| crystal | symmetry | case | functional | result |
|---|---|---|---|---|
| GaSb (gallium antimonide) | - | (11-20) surface slab, about 8 Å thick, with N for the outermost Sb | DFT-LDA | mean distance to the nearest neighbour 2.127 Å; height between the outermost atoms 4.390 Å; distance from a replaced site to the nearest atom of the rest of the film 1.932 Å |
| GaInN2(010) surface | Pmc2_1 | 17.5 Å film | DFT (PBEsol) | mean distance to the nearest neighbour 1.986 Å; distance between the film's outermost nuclei 15.42 Å; shortest distance between two atoms 1.932 Å |